Compound & Case & Theory & Remark & Result \\
\hline
W(110), with half a layer of O in threefold hollows (2×1) & reaction [C6H6N]* + Ru(EtCp)2 → EtCp* + [C6H6N]Ru(EtCp) (Ru(EtCp)2 = bis(ethylcyclopentadienyl)ruthenium) at a full inhibitor layer of aniline (bound by aniline → C6H6N* + ½ H2; 3.5 per nm²), less one molecule per cell,, 1.70 nm² cell & rev-vdW-DF2//r2SCAN+rVV10 & not checked against measurements; a lower path may exist; an inhibitor lifts off the surface, over an unknown barrier; from a constrained structure, not a true saddle & transition-state energy (relative to the separated reactants) 2.63 eV; activation barrier (from the adsorbed state) 3.62 eV \\
clean Ru(0001) & reaction Hf(NMe2)4 → Hf(NMe2)3* + NMe2* (Hf(NMe2)4 = tetrakis(dimethylamido)hafnium) at a full inhibitor layer of CF3C2H4SH (bound by CF3C2H4SH → C3H4SF3* + ½ H2; 5.7 per nm²), in-plane cell area 1.57 nm², pressure of the gas 10 Pa & transition-state theory on optB88-vdW//r2SCAN+rVV10 & not checked against measurements; a surface atom is drawn up, over an unknown barrier; from a constrained structure, not a true saddle; the inhibitors move aside, over an unknown barrier; with estimated vibrations & log10 of the rate constant of the reaction from the adsorbed state in s⁻¹ (250 °C) -59.2 \\
bare TiN(100) surface & bis(ethylcyclopentadienyl)ruthenium adsorbed on a full inhibitor layer of diethyl sulfide (bound by Et2S → C2H5S* + C2H5*; 2.2 per nm²), less one molecule per cell,, in-plane cell area 1.78 nm², pressure of the gas 10 Pa & transition-state theory on r2SCAN+rVV10 & not checked against measurements; with estimated vibrations & log10 of the equilibrium fractional coverage by the intact molecule, ignoring reactions (250 °C) -3.8 \\
amorphous HfO2 with 6.7 OH per nm² & reaction SiH3Cl → SiH3* + Cl*, 1.19 nm² cell & r2SCAN+rVV10 & one patch of a glass that a learned potential made & Si-O distance at the transition state (a bond that the reaction forms) 1.73 Å; Cl-Hf distance at the transition state (a bond that the reaction forms) 4.45 Å; Si-Cl distance at the transition state (a bond that the reaction breaks) 3.01 Å; lower bound on the transition state's imaginary frequency 57 cm-1; zero-point correction to the transition-state energy (relative to the separated reactants) -0.01 eV \\
non-crystalline SiO2 with 4.1 surface OH groups per square nanometer & reaction Si(OH)(OtBu)3 → C12H27O4Si* + H* (by O-H scission, and then H2O leaves to the gas; Si(OH)(OtBu)3 = tris(tert-butoxy)(hydroxy)silane) at a full inhibitor layer of (dimethylamino)trimethylsilane (bound by SiMe3(NMe2) + H* → SiC3H9* + C2H7N; 2.8 per nm²), in-plane cell area 1.45 nm², pressure of the gas 10 Pa & transition-state theory on optB88-vdW//r2SCAN+rVV10 & not checked against measurements; a higher saddle may lie on the way; an unconfirmed saddle; one patch of a glass that a learned potential made; the slab has a lower form; with estimated vibrations & log10 of the net rate per site in s⁻¹, ignoring competing reactions (150 °C) -26.3; log10 of the net rate per site in s⁻¹, ignoring competing reactions (250 °C) -22.1; log10 of the net rate per site in s⁻¹, ignoring competing reactions (350 °C) -19.2 \\
clean Cu(111) & bis(ethylcyclopentadienyl)ruthenium adsorbed on a full inhibitor layer of 1-hexene (bound by BuCHCH2 → C6H11* + ½ H2; 2.7 per nm²), less one molecule per cell,, 1.48 nm² supercell & transition-state theory on r2SCAN+rVV10 & not checked against measurements; the inhibitors move aside, over an unknown barrier; with estimated vibrations & Arrhenius activation energy of molecular desorption (250 °C) 1.13 eV; log10 of the prefactor of molecular desorption in s⁻¹ (250 °C) 18.2; log10 of the rate constant of molecular desorption in s⁻¹ (150 °C) 4.8; log10 of the rate constant of molecular desorption in s⁻¹ (250 °C) 7.4; log10 of the rate constant of molecular desorption in s⁻¹ (350 °C) 9.1 \\